Ni2RhZn6 intermetallic (P-3m1, no. 164) / r2SCAN meta-GGA / formation energy -0.21 eV/atom